DFT results

compound; system; functional; remark; result
near-interfacial O vacancy in the Al2O3/GaAs(001) heterostructure (As-terminated substrate); 2.2 Å into amorphous Al2O3 from interface 1, the upper As-terminated GaAs(001) face against Al2O3, site bonded to 4 Al; HSE06; "one site in one model; a metastable level; a nearby site is lower; a lower state of another sort isn't counted; includes a wider rearrangement of the stack; not converged with the cell's size; a lower structure may be missing; this method missed its lab check"; "transition level above valence band of GaAs (+2/+1) 0.25 eV; transition level below conduction band of GaAs (+2/+1) 1.00 eV; transition level above valence band of amorphous Al2O3 (+2/+1) 4.20 eV; transition level below conduction band of amorphous Al2O3 (+2/+1) 1.23 eV"
As vacancy near the pseudomorphic Al0.25Ga0.75As/GaAs(001) interface; 5.0 Å from interface 1 on the Al0.25Ga0.75As side, at a site with 1 Al and 3 Ga nearest neighbours; HSE06; "one site in one model; a metastable level; includes a wider rearrangement of the stack; not converged with the cell's size; this method missed its lab check"; "transition level above valence band of GaAs (-1/-2) 1.18 eV; transition level below conduction band of GaAs (-1/-2) 0.06 eV; transition level above valence band of Al0.25Ga0.75As (-1/-2) 1.32 eV; transition level below conduction band of Al0.25Ga0.75As (-1/-2) 0.25 eV"
an O vacancy near the interface of HfO2 on GaAs(110); 0.8 Å into the amorphous HfO2 from interface 1, the upper (110) face of GaAs against HfO2, at a site bonded to 1 Ga + 2 Hf; HSE06; "one site in one model; a metastable level; the glass itself may hold the carrier; not converged with the cell's size; this method missed its lab check"; "transition level above valence band of GaAs (0/-1) 1.15 eV; transition level below conduction band of GaAs (0/-1) 0.10 eV; transition level above valence band of amorphous HfO2 (0/-1) 4.63 eV; transition level below conduction band of amorphous HfO2 (0/-1) 0.92 eV; transition level above valence band of GaAs (-1/-2) 1.04 eV; transition level below conduction band of GaAs (-1/-2) 0.21 eV"
As vacancy near the pseudomorphic In0.5Ga0.5P/GaAs(001) interface; interface 1, 7.7 Å into GaAs, 4×Ga coordination; HSE06; "one site in one model; a metastable level; the defect moves or rebonds away from this site; not converged with the cell's size; this method missed its lab check"; "transition level above valence band of GaAs (-1/-2) 1.18 eV; transition level below conduction band of GaAs (-1/-2) 0.07 eV; transition level above valence band of In0.5Ga0.5P (-1/-2) 1.53 eV; transition level below conduction band of In0.5Ga0.5P (-1/-2) 0.23 eV; transition level above valence band of GaAs (-2/-3) 0.72 eV; transition level below conduction band of GaAs (-2/-3) 0.53 eV"